Computed values

Q: What does HSE give for silver gallium telluride [I4̄2d] (-1% uniaxial strain along [110])?
A: The electron effective mass is 0.10 m₀.

Q: What does HSE give for GeSb₄S₇ [P3̄m1] (+0.75% biaxial strain in the (0001) plane)?
A: The electron effective mass is 0.22 m₀.

Q: What does DFT-LDA give for chalcopyrite AGSe [I4̄2d] (+0.75% shear strain between [110] and [001]) (remark: doubtful: the gap is so narrow that the bands may be inverted)?
A: The electron effective mass is 0.04 m₀.

Q: What does r²SCAN give for HgTl2PbBr4 [C2/m] (-1% biaxial strain in the (100) plane)?
A: The electron effective mass is 0.34 m₀.

Q: What does DFT-LDA give for Pb₂SnZnS₄ [Pm]?
A: The electron effective mass is 0.50 m₀.

Q: What does SCAN+rVV10 give for BaGa₂GeO₆ [R3̄]?
A: The electron effective mass is 0.37 m₀.

Q: What does GGA-PBEsol give for CdZn₇S₆Se₂ [P3m1]?
A: The electron effective mass is 0.15 m₀.

Task: estimate the DFT-LDA result for Cu2TiSe2Te [Imm2] (+3% biaxial strain in the (001) plane, other dimensions held).
Answer: electron effective mass 1.06 m₀

Q: What does GGA-PBEsol give for delafossite YCuO2 [R-3m]?
A: The electron effective mass is 0.65 m₀.

Task: estimate the DFT-LDA result for CaK₂Se₂ [P3̄m1].
Answer: electron effective mass 0.24 m₀

Q: What does HSE06+D3(BJ) give for La₂CCl₂ [P3̄m1]?
A: The electron effective mass is 0.51 m₀.

Q: What does GGA-PBEsol give for LiCuHgSiS₄ [I4̄]?
A: The electron effective mass is 0.21 m₀.

Q: What does optB88-vdW give for lead(II,IV) oxide [Pbam] (-1% biaxial strain in the (001) plane)?
A: The electron effective mass is 0.51 m₀.

Q: What does r2SCAN+D3(BJ) give for C₃HClTe₃ [P2₁/c] (at 6 GPa)?
A: The electron effective mass is 0.67 m₀.

Q: What does r2SCAN+D3(BJ) give for ordered ZrS₀.₅Se₁.₅ [P1̄] (remark: doubtful)?
A: The electron effective mass is 0.47 m₀.

Q: What does r²SCAN give for Mg₂CdZnO₄ [P3m1] (+2.4% biaxial strain in the (0001) plane)?
A: The electron effective mass is 0.30 m₀.

Task: estimate the r2SCAN+D3(BJ) result for C₄H₁₂Si [Pnma].
Answer: electron effective mass 0.58 m₀

Q: What does r²SCAN give for NaPuCO₅ [P6₃/mmc] (remark: doubtful)?
A: The electron effective mass is 4.87 m₀.

Q: What does HSE give for NaFeF6 [R-3] (remark: doubtful)?
A: The electron effective mass is 1.93 m₀.

Task: estimate the rVV10 result for C₁₃H₁₀N₄O₅ [C2] (at 2 GPa) (remark: doubtful).
Answer: electron effective mass 2.81 m₀

Task: estimate the r2SCAN+D3(BJ) result for C7H5NO5 [P-1] (+1.6% biaxial strain in the (100) plane, other dimensions held) (remark: doubtful).
Answer: electron effective mass 3.76 m₀

Task: estimate the AK13 result for YSiTe3 [P-31m].
Answer: electron effective mass 0.56 m₀

Task: estimate the rSCAN result for PdSe₂Br₆ [P1̄].
Answer: electron effective mass 1.40 m₀

Task: estimate the HSEsol result for ordered Mg₀.₆Hg₀.₄Te [I4̄m2].
Answer: electron effective mass 0.13 m₀